Within LDA, YScV2O8 (space group I-4m2) is found to have a hole effective mass (harmonic mean over directions) of 4.179 m_e.

Na3As (sodium arsenide) (space group Pm-3m) was studied in PBEsol (remark: doubtful: the gap is so narrow that the bands may be inverted), where its hole effective mass (harmonic mean over directions) equals 1.247 m_e.

Within r2SCAN+D3(BJ), LiTlO (space group R-3m) (remark: doubtful) is found to have a hole effective mass (harmonic mean over directions) of 0.891 m_e.

Within mBEEF, AlNbO4 (space group F-43m) (remark: doubtful) is found to have a hole effective mass (harmonic mean over directions) of 2.340 m_e.

Within LAK, chalcopyrite ZnGeSb2 is found to have a hole effective mass (harmonic mean over directions) of 0.058 m_e.

Cu2ZnI4 (space group I-42m) was studied in r2SCAN+D3(BJ)-ATM, where its hole effective mass (harmonic mean over directions) equals 0.665 m_e.

Cs2Rb2BeAs2 (space group R-3m) was studied in r2SCAN, where its hole effective mass (harmonic mean over directions) equals 1.478 m_e and its largest normal-mode wavenumber at the simulation cell's Brillouin-zone center equals 781.4 1/cm.

Cs2KOI (space group P4/mmm) was studied in HSE06, where its hole effective mass (harmonic mean over directions) equals 1.016 m_e.

Within PBEsol, Na2H2I3Br (space group Fmm2) (remark: doubtful) is found to have a hole effective mass (harmonic mean over directions) of 0.712 m_e.

Al4HfTiO10 (space group Amm2) was studied in AK13, where its hole effective mass (harmonic mean over directions) equals 1.268 m_e.

Sn2STeSe2 (space group Cm) was studied in optPBE-vdW (remark: doubtful), where its hole effective mass (harmonic mean over directions) equals 1.459 m_e.

Within LDA, YGe2NbO8 (space group I-4m2) is found to have a hole effective mass (harmonic mean over directions) of 2.530 m_e.

CaCdPH (space group P63mc) was studied in r2SCAN, where its hole effective mass (harmonic mean over directions) equals 0.650 m_e.

Li2MgCdN2 (space group R3m) was studied in LMBJ, where its hole effective mass (harmonic mean over directions) equals 0.809 m_e.

AgCdInS3 (space group Cm) was studied in r2SCAN (remark: doubtful), where its hole effective mass (harmonic mean over directions) equals 0.981 m_e.

K2TlAsBr6 (space group R3) was studied in LDA, where its hole effective mass (harmonic mean over directions) equals 0.238 m_e.